DFT results

At the GGA-PBEsol level, CCr4N4Ta (No. 156) shows a density of states within about 0.2 eV of the Fermi level of 0.584 states/eV per atom.

At the GGA-PBEsol level, TaZn2 (No. 65) (-1.6% uniaxial deformation along [001]) shows a density of states within about 0.2 eV of the Fermi level of 0.295 states/eV per atom, an energy relative to the unstrained cell of 1.612 meV/atom and a uniaxial stress, positive in tension of -1.722 GPa.

At the LDA level, GeSiSn (No. 12) (remark: doubtful) shows a density of states within about 0.2 eV of the Fermi level of 0.032 states/eV per atom.

At the GGA-PBE level, F6FeZr (No. 225) (keeping the MnZrF6 lattice) shows a density of states within about 0.2 eV of the Fermi level of 0.843 states/eV per atom, a spin polarisation near the Fermi level of -100 % and a largest spin moment on one atom of 3.607 μB.

At the GGA-PBEsol level, ZrIn3 (Pm-3m) shows a density of states within about 0.2 eV of the Fermi level of 0.566 states/eV per atom, a shear modulus (Hill average) of 22.14 GPa, a Young's modulus (Hill average) of 61.04 GPa, an elastic constant C11 of 102.0 GPa, an elastic constant C12 of 74.53 GPa and an elastic constant C44 of 30.47 GPa.

At the GFN1-xTB (tight binding) level, a sheet of NbSe2 shows a density of states within about 0.2 eV of the Fermi level of 1.599 states/eV per atom and a mean in-plane Young's modulus of the sheet of 7.46 N/m.

At the GGA-PBE level, B2 CoGa (+3% (110) biaxial strain) shows a density of states within about 0.2 eV of the Fermi level of 0.643 states/eV per atom, a mean Fermi velocity of 2.675 10⁵ m/s, an energy relative to the unstrained cell of 18.41 meV/atom and a mean in-plane stress, positive in tension of 7.814 GPa.

According to r²SCAN, BaHfO6Ti2 (No. 123) (at 4 GPa) has a density of states within about 0.2 eV of the Fermi level of 0.461 states/eV per atom.

At the AM05 level, PbS6SrTi2 (No. 123) (at 3 GPa) shows a density of states within about 0.2 eV of the Fermi level of 0.299 states/eV per atom.

According to GGA-PBE, MnP-type platinum monogermanide (-2% uniaxial deformation along [010]) has a density of states within about 0.2 eV of the Fermi level of 0.254 states/eV per atom, an energy relative to the unstrained cell of 2.369 meV/atom and a uniaxial stress, positive in tension of -2.150 GPa.

According to r²SCAN+D3(BJ), YBr (P-3m1) (on the lattice of YI) has a density of states within about 0.2 eV of the Fermi level of 1.521 states/eV per atom, a mean Fermi velocity of 1.737 10⁵ m/s, an elastic constant C11 of 26.77 GPa, an elastic constant C12 of 16.72 GPa, an elastic constant C13 of -2.46 GPa and an elastic constant C33 of -3.07 GPa.

According to GGA-PBEsol, HTaV (No. 8) (-2% (001) biaxial strain) has a density of states within about 0.2 eV of the Fermi level of 0.603 states/eV per atom, a mean Fermi velocity of 4.472 10⁵ m/s, an energy relative to the unstrained cell of 6.981 meV/atom and a mean in-plane stress, positive in tension of -5.439 GPa.

At the AM05 level, AuPdSn8 (No. 21) (+2% (001) biaxial strain) (remark: doubtful: the k-mesh, or the interpolation on it, may be too coarse) shows a density of states within about 0.2 eV of the Fermi level of 0.431 states/eV per atom.

At the GGA-PBE level, Fe3Pd2 (P4/mmm) (on the lattice of Fe3Ni2) shows a density of states within about 0.2 eV of the Fermi level of 0.782 states/eV per atom, a spin polarisation near the Fermi level of 0.17 % and a largest spin moment on one atom of 2.724 μB.

At the r²SCAN level, ordered Hf0.5Zr0.5 (No. 164) shows a density of states within about 0.2 eV of the Fermi level of 0.736 states/eV per atom and a mean Fermi velocity of 3.803 10⁵ m/s.

At the GGA-PBEsol level, hexagonal GePd2 (No. 189) (+1.5% (10-10) biaxial strain) shows a density of states within about 0.2 eV of the Fermi level of 0.244 states/eV per atom, an energy relative to the unstrained cell of 3.475 meV/atom and a mean in-plane stress, positive in tension of 2.451 GPa.

At the PBEsol+SOC level, WC-type tungsten mononitride shows a density of states within about 0.2 eV of the Fermi level of 0.509 states/eV per atom and a mean Fermi velocity of 6.831 10⁵ m/s.

At the GGA-PBE level, infinite-layer CaCuO2 (+1.2% (001) biaxial strain) shows a density of states within about 0.2 eV of the Fermi level of 0.201 states/eV per atom, a mean Fermi velocity of 6.048 10⁵ m/s, an energy relative to the unstrained cell of 4.542 meV/atom and a mean in-plane stress, positive in tension of 4.912 GPa.

At the AM05 level, HfMo2TiW2 (No. 44) (+2% equibiaxial strain in (001), other strain components zero) shows a density of states within about 0.2 eV of the Fermi level of 0.501 states/eV per atom.

At the GGA-PBEsol level, dhcp copper shows a density of states within about 0.2 eV of the Fermi level of 0.311 states/eV per atom and a mean Fermi velocity of 10.30 10⁵ m/s.

According to GGA-PBE, CHfNZr (No. 156) (+2.4% uniaxial deformation along [1-100]) has a density of states within about 0.2 eV of the Fermi level of 0.332 states/eV per atom, a mean Fermi velocity of 4.905 10⁵ m/s, an energy relative to the unstrained cell of 8.555 meV/atom and a uniaxial stress, positive in tension of 9.148 GPa.

At the r²SCAN level, CGeSn2 (No. 115) (at 6 GPa) shows a density of states within about 0.2 eV of the Fermi level of 0.082 states/eV per atom.

At the r²SCAN level, MoAg (Cmmm) (+2.4% uniaxial strain along [100]) shows a density of states within about 0.2 eV of the Fermi level of 0.648 states/eV per atom and a mean Fermi velocity of 6.148 10⁵ m/s.

According to AM05, B2 CoTi ([111] axis strained by -2.25%, remaining dimensions unchanged) has a density of states within about 0.2 eV of the Fermi level of 1.286 states/eV per atom, a mean Fermi velocity of 3.299 10⁵ m/s, a spin polarisation near the Fermi level of -1.97 % and a largest spin moment on one atom of 0.296 μB.